First-principles data

With r2SCAN, we obtain for TiNbW2N4 [Pmm2] an enthalpy of formation of -0.93 eV/atom.
With LDA, we obtain for tetragonal Zn2SnS4 [I-42m] an enthalpy of formation of -0.71 eV/atom.
With HSE06, we obtain for monoclinic Ca2HfZrN4 [P2/m] an enthalpy of formation of -1.62 eV/atom.
Calculations on tetragonal AuMg2GaO4 [I-42m] with LDA (remark: doubtful: it includes the strain energy of another functional's geometry) yield an enthalpy of formation of -1.96 eV/atom.
Calculations on tetragonal Ca2PtSe [P4/mmm] with r2SCAN yield an enthalpy of formation of -1.48 eV/atom.
Calculations on orthorhombic Ca2Cd2SiGe [Imma] with LDA yield an enthalpy of formation of -0.43 eV/atom.
Calculations on monoclinic LiAgIn2Se2S2 [C2] with r2SCAN yield an enthalpy of formation of -0.83 eV/atom.
Calculations on monoclinic InGaSb2Se2Te4 [Pm] with rVV10 yield an enthalpy of formation of -0.20 eV/atom.